DFT results

formula & system & method & remark & classical capture barrier from the configuration-coordinate curves (electron capture at charge +4) [eV] \\
\hline
monoclinic HfO2 & C-on-O substitution, 3-fold Hf-coordinated O site, mean distance 2.08 Å, total magnetic moment 0 μB for q = +4 and 1 μB for q = +3, metastable configuration for q = +4 & HISS & it has rearranged away from the named sites; from an extrapolated curve; such barriers missed their lab check, and real ones can be far lower & 1.15 \\